gas-phase dissociation RhCp(CO)(NMe3) → Rh(CO)(NMe3) + Cp
functional: r2SCAN-D4//ωB97X-D3(BJ)
remark: not checked against measurements
bond dissociation energy (BDE) at 0 K: 3.01 eV

ZrCu2Cd (space group Fm-3m, #225), r2SCAN structure
functional: r2SCAN + Boltzmann transport with a constant mean free path
remark: not checked against measurements
[ρ(B) − ρ(0)]/ρ(0) (orbital, B ⊥ J, mean of three axes, Bλ = 100 T nm): 0.95 %
[ρ(B) − ρ(0)]/ρ(0) (orbital, B ⊥ J, mean of three axes, Bλ = 1000 T nm): 48 %
three-axis-averaged longitudinal orbital magnetoresistance at Bλ = 100 T·nm: 0.23 %
three-axis-averaged longitudinal orbital magnetoresistance at Bλ = 1000 T·nm: 4.9 %

nitrogen–phosphorus neutral-atom pair in isolation, lowest electronic state found, spin-unrestricted
functional: scalar-relativistic LDA
remark: unlike r2SCAN's
net number of unpaired spins at a separation of 0.1 Å: 2

jacutingaite (HgPt2Se3), r2SCAN structure
functional: PBEsol + Boltzmann transport with a constant mean free path
remark: the same calculation in r2SCAN missed its lab check
ordinary Hall coefficient for B ∥ a and ωcτ ≪ 1 at 295 K (RH < 0 for electrons): -16.7 ×10⁻¹⁰ m³/C
weak-field ordinary Hall constant at 295 K for a c-axis field (positive if hole-like): -21.6 ×10⁻¹⁰ m³/C
orientationally averaged weak-field ordinary Hall coefficient at 295 K: -18.3 ×10⁻¹⁰ m³/C